Computed values

r2SCAN+rVV10 run on PbSe0.629Te0.371 (space group No. 225), random solid solution finished: ΔH_f = -0.59 eV per atom
r2SCAN run on Sc2Ge0.7Si1.3O7 (space group C2/m), random alloy finished: ΔH_f = -3.20 eV per atom